A (0 0 1)-oriented surface of monoclinic Zn$_{16}$Ti$_{7}$SiO$_{32}$ (space group C2/m) was studied in r2SCAN meta-GGA, where its surface energy γ equals 1.18 J m-2.

monoclinic La$_{2}$CuS$_{4}$ (space group P2$_{1}$/c) was studied in r2SCAN meta-GGA, where its formation energy equals -1.90 eV atom⁻¹.

tetragonal Ca$_{2}$ZnN$_{2}$ (space group I4/mmm) was studied in a search for surface states (r²SCAN), where its theoretical extent of unoccupied surface states into the band gap equals 0.00 eV, its theoretical in-gap extent of occupied surface states above the bulk VBM equals 0.00 eV and its theoretical part of the energy gap E$_{g}$ taken up by surface states equals 0.00 eV.

Within r2SCAN meta-GGA, a (30-31)-oriented surface of hexagonal Sc$_{3}$Sn (space group P6$_{3}$/mmc) is found to have an E$_{vac}$ − E$_{F}$ of 3.57 eV.

Within r2SCAN meta-GGA, Li2Ta3N5 (space group C2/m) is found to have a density of 10.49 g/cm3, an energy relative to competing phases of 20 meV/atom, an E$_{coh}$ per atom of 6.39 eV atom⁻¹ and a total DOS at the Fermi energy of 0.15 per eV per atom.

Within r2SCAN meta-GGA, CsGd2CuS4 (space group Cmcm) is found to have a maximum local magnetic moment of 6.96 Bohr magnetons, a magnetisation μ$_{0M}$ of 0.00 T and an energy of the lowest non-ferromagnetic order relative to the ferromagnetic state of -4 meV per magnetic atom.

Within r²SCAN+U, monoclinic germanium dioxide (space group C2/m) is found to have a formation energy of -1.87 eV atom⁻¹. Experimentally, GeO2 (phase not stated) has a formation enthalpy of -538 kJ/mol (298 K).

Within r2SCAN meta-GGA, orthorhombic Fe$_{13}$Pt$_{3}$ (space group Amm2) is found to have a formation energy of -0.14 eV atom⁻¹.

Within r2SCAN meta-GGA, a (1 0 0)-oriented surface of monoclinic ZnTeO$_{4}$ (space group P2/c) is found to have a surface energy γ of 0.92 J m-2.

ScInS3 (space group I41/amd) was studied in G0W0 with spin-orbit coupling, where its theoretical band gap E$_{g}$ equals 2.84 eV.

Within r²SCAN+rVV10, RbNdTe4 (space group P4/nbm) is found to have a shear elastic modulus of 18 GPa and a modulus of elasticity of 45 GPa.

Within r²SCAN+D4, orthorhombic Sb$_{2}$Se$_{2}$S (space group Pnma) is found to have a shear elastic modulus of 13 GPa and a modulus of elasticity of 32 GPa.

rhombohedral P$_{4}$N$_{3}$Cl$_{11}$ (space group R3) was studied in r²SCAN+rVV10, where its atomic volume equals 25.4 Å^3/atom.

tetragonal ZrNbGa$_{6}$ (space group P4/mmm) was studied in r2SCAN meta-GGA, where its shear elastic modulus equals 95 GPa and its modulus of elasticity equals 225 GPa.

Within r2SCAN meta-GGA, a (1 0 3)-oriented surface of tetragonal YGa$_{15}$Al$_{16}$As$_{32}$ (space group I-42m) (remark: may be polar) is found to have a surface energy γ of 1.01 J m-2.

Within r2SCAN meta-GGA, a (1 0 1)-oriented surface of β-K2SO4-type thallium selenate is found to have an ionisation energy of 6.32 eV.